Simulation summary

gaseous GeH(SiH3)⁺ (doublet, rearranged, cation of: hydrido(silyl)germanium) was studied in ωB97X-D3(BJ), where its shortest Ge-H distance equals 1.989 Å and its Ge-Si distance equals 2.677 Å. the gas-phase reaction InHEt2 → InHEt + Et was studied in a collision-limit estimate on CCSD(T)//PBE0-D3(BJ) (remark: not checked against measurements), where its log10 of an upper bound on the high-pressure rate constant in s⁻¹ (200 °C) equals -7.4, its log10 of an upper bound on the high-pressure rate constant in s⁻¹ (300 °C) equals -2.6 and its log10 of an upper bound on the high-pressure rate constant in s⁻¹ (400 °C) equals 0.7.